Computed values

At the DFT (PBEsol) level, L21 TiMn<sub>2</sub>Ge shows a net moment of 0.5 μB/atom.
At the DFT (PBEsol) level, tetragonal uranium oxide selenide (#129) shows a net moment of 0.7 μB/atom.
At the DFT (PBEsol) level, the tetragonal HfCrN(100) surface (#129) (6.2 Å film) shows a net moment of 0.1 μB/atom.
At the HISS level, the trigonal RuNi<sub>3</sub>Cu<sub>2</sub>(11-20) surface (#156) (3.8 Å film) shows a net moment of 0.8 μB/atom.
At the r2SCAN meta-GGA level, a (110)-oriented film of Mn<sub>2</sub>CoZn (about 8 Å thick, with Mg for the outermost Zn) shows a net moment of 2.1 μB/atom.
According to vdW-DF2, the tetragonal Fe<sub>8</sub>Pt(100) surface (#139) (4.3 Å film) has a net moment of 2.5 μB/atom.
At the r2SCAN meta-GGA level, the rhombohedral FeCoPtNi(11-20) surface (#160) (6.5 Å film) shows a net moment of 1.6 μB/atom.
At the HSE06 hybrid DFT level, rhombohedral Mg<sub>3</sub>ZnV<sub>2</sub>O<sub>8</sub> (#166) shows a net moment of 0.1 μB/atom.
According to rVV10, a free-standing 2D crystal of trigonal chromium thiochloride (#156) (2 layers) has a net moment of 1.0 μB/atom.
At the HSE06 hybrid DFT level, the (110) surface of NbFe4Pt5 (P4/mmm) (7.7 Å film) shows a net moment of 1.4 μB/atom.
According to DFT (PBEsol), orthorhombic NaNpCO<sub>5</sub> (#31) has a net moment of 0.2 μB/atom.
At the DFT (PBEsol) level, hexagonal manganese monoxide (#189) shows a net moment of 1.6 μB/atom.
According to r2SCAN meta-GGA, trigonal RhCo<sub>3</sub>Ni<sub>2</sub> (#156) has a net moment of 1.3 μB/atom.
At the HSE12s level, the (110) surface of FeRh2In (Fm-3m) (4.4 Å film) shows a net moment of 1.3 μB/atom.
According to HSE06 hybrid DFT, the orthorhombic Ir<sub>3</sub>Co(100) surface (#44) (6.7 Å film) has a net moment of 1.0 μB/atom.
According to HSE06 hybrid DFT, the cubic TiIrCoSi(110) surface (#216) (6.3 Å film) (remark: not the ground state) has a net moment of 0.2 μB/atom.